compound & symmetry & functional & remark & K/G & longitudinal acoustic velocity [km s⁻¹] & transverse sound velocity [km s⁻¹] & average sound velocity [km s⁻¹] & Debye temperature (ΘD) [K] & minimum lattice thermal conductivity [W/mK] \\
\hline
Sr2InGa2 & C2/m & r²SCAN & metallic, and in good metals electrons carry most of the heat & 1.47 & 3.85 & 2.30 & 2.54 & 249 & 0.51 \\
orthorhombic Hf₂ZrN₄ & Cmcm & r²SCAN & - & 1.77 & 6.57 & 3.73 & 4.15 & 540 & 1.5 \\
Y3Rh5Ga2 & P4/mbm & r²SCAN & metallic, and in good metals electrons carry most of the heat & 2.38 & 4.95 & 2.57 & 2.87 & 327 & 0.82 \\
Sc2PtAl3 & R-3m & r²SCAN & metallic, and in good metals electrons carry most of the heat & 1.55 & 6.20 & 3.65 & 4.05 & 466 & 1.1 \\
rhombohedral Y₃MgZn₄ & R3̄m & r²SCAN & metallic, and in good metals electrons carry most of the heat & 1.75 & 4.56 & 2.60 & 2.89 & 310 & 0.71 \\
monoclinic SrFeBP₂O₈(OH)₂ & C2/c & r2SCAN+U & - & 1.68 & 6.65 & 3.83 & 4.26 & 577 & 1.7 \\
orthorhombic Ba₂Sr₂Y₂Cu₆O₁₃ & Fmm2 & r²SCAN & - & 2.19 & 5.55 & 2.95 & 3.30 & 411 & 1.1 \\
CdI2-type NiO₂ & - & r2SCAN+U+rVV10 & - & 1.56 & 5.47 & 3.22 & 3.56 & 499 & 1.5 \\